First-principles data

| Compound | Space group | System | Method | Remark | Result |
|---|---|---|---|---|---|
| β-gallium sesquioxide | C2/m | strontium replacing gallium, charge +2, spin 3/2, on the Ga site with 6 O at a mean 2.00 Å, about Cs symmetry, nucleus: O with 2 Ga at 1.87 Å and 1 Sr at 2.34 Å, 3.82 Å from the atom with the most spin | DD-PBE0 on HSE06 geometries | a lower, rearranged state exists; a state with opposed spins is lower; the ground state is unsure; the sign means little, as η is near 1 | quadrupole coupling eQVzz/h of ¹⁷O -7.24 MHz |
| ordered Hf0.5Zr0.5O2 | Pc | complex formed by gallium replacing hafnium and strontium replacing hafnium, polar orthorhombic, layer-by-layer Hf/Zr ordering on (001), defect charge -3 | r2SCAN meta-GGA | such values missed their lab check | initial-state O 1s binding-energy shift from the perfect crystal (one atom 1.2 Å from the defect's centre) -0.75 eV; initial-state O 1s binding-energy shift from the perfect crystal (one atom 1.9 Å from the defect's centre) -0.24 eV; initial-state O 1s binding-energy shift from the perfect crystal (one atom 2.3 Å from the defect's centre) -0.31 eV; initial-state O 1s binding-energy shift from the perfect crystal (one atom 2.7 Å from the defect's centre) -0.76 eV; initial-state O 1s binding-energy shift from the perfect crystal (one atom 2.8 Å from the defect's centre) -0.76 eV; initial-state O 1s binding-energy shift from the perfect crystal (one atom 2.9 Å from the defect's centre) -0.63 eV |
| amorphous In-Zn-O with In:Zn = 5:1 | - | In atom (bonded to 5 O; 2.51 Å from the defect) at interstitial H (charge -1; as a hydroxyl; nearest metals In at 2.5 Å, In at 2.6 Å, In at 2.6 Å, In at 2.8 Å and In at 2.9 Å) | r2SCAN meta-GGA | not checked against measurements; a learned potential made the glass; it may ionize in a larger cell; metals trap two of the electrons, and in HSE06 such forms are almost never as stable as charge +1; without the cell's charged background, about 0.2 eV higher per unit of positive charge; with the core hole its sign may differ | initial-state In 1s binding-energy shift (relative to its element's mean in the defect-free film) 0.18 eV; initial-state In 1s binding-energy shift (relative to the same atom without the defect) -0.18 eV |
| Cl on O's site in amorphous In-Ga-Zn oxide (In:Ga:Zn = 10:1:1) | - | - | HISS | a learned potential made the glass; not checked against measurements; the sites that gave a value needn't be typical; some of the neutral vacancies are shallow in r2SCAN, and may ionise in a larger cell | standard deviation over sites of the Fermi level, counted upwards from the conduction band minimum, at which the ion takes two electrons and parts into a neutral O vacancy and a distant ion (charge +1) 0.80 eV |
| rhenium (Re) | P63/mmc | vacancy-mediated migration of lanthanum, on the Re sublattice, in a pair with one Re vacancy | PBEsol on r2SCAN geometries | not checked against measurements | migration barrier (in all three dimensions) 2.67 eV; top of the highest hop in which the guest moves (above the lowest guest-vacancy pair) 2.67 eV |
| amorphous In-Zn oxide (In:Zn = 2:1) | - | Zn atom (bonded to 4 O; 3.01 Å from the defect) at interstitial H (charge -1; as H on metal; nearest metals In at 1.8 Å, Zn at 2.2 Å, Zn at 2.5 Å, In at 2.7 Å and In at 3.0 Å) | r2SCAN meta-GGA | such values missed their lab check; a learned potential made the glass; usually not the lowest form at this charge; includes a lasting rearrangement of the glass | quadrupole coupling C_Q of ⁶⁷Zn 23.6 MHz; field-gradient asymmetry η 0.61 |
| aqueous SiH2(OH)-GeH3 + NH2O⁻ reaction (Si–Ge cleavage, SiGe cluster model) | - | 3 additional explicit water molecules, 1 M etchant, associative mechanism | PBE0-D3(BJ)/SMD//B3LYP-D4 | this method missed its lab check | Gibbs energy of the product complex relative to the separated reactants (25 °C) -81.5 kJ/mol |
| inward diffusion of B at the TiN(100) surface | - | θ_B = 1.4 atoms/nm², lowest surface minimum → lowest subsurface minimum ≤ 2.15 Å deep | BEEF-vdW on rescaled rev-vdW-DF2 geometries | not checked against measurements; magnetic, but relaxed without spin; the highest saddle may be that of a move along the surface; the saddle leads to a state with a displaced host atom | overall barrier (without zero-point energy) 2.42 eV |